Calculated properties

CHGNet 0.3.0 (machine-learned potential) gives willemite-II trisilicon tetranitride a transverse speed of sound in a polycrystal of 6.008 km/s and an elastic Debye temperature of 931.3 K. Measurements on Si3N4 (phase not stated) find a transverse speed of sound of 6.25 km/s (ceramic) and a Debye temperature of 1150 K.
DFT-r2SCAN gives InAlSb<sub>2</sub> (P3m1, no. 156) a transverse speed of sound in a polycrystal of 2.315 km/s and an elastic Debye temperature of 241.0 K.
PET-OMat-S (machine-learned potential) gives cubic aluminium nitride (F-43m, no. 216) a transverse speed of sound in a polycrystal of 6.265 km/s and an elastic Debye temperature of 938.6 K. Experiment gives AlN (P63mc) a transverse speed of sound of 6.27 km/s (ceramic, hot pressed, 1% porosity). Experiment gives AlN (wurtzite, P63mc) a Debye temperature of 950 K (0 K, calorimetric).
non-SCC DFTB (tight binding) predicts that 3C-carborundum (F-43m, no. 216) has a transverse speed of sound in a polycrystal of 7.673 km/s and an elastic Debye temperature of 1144 K. As measured, SiC (F-43m) has a Debye temperature of 1200 K (3C, quoted as acoustic-phonon Debye temperature, approximate). As measured, SiC (phase not stated) has a transverse speed of sound of 7600 m/s, or 7.6 km/s (ceramic, 1.8% porosity).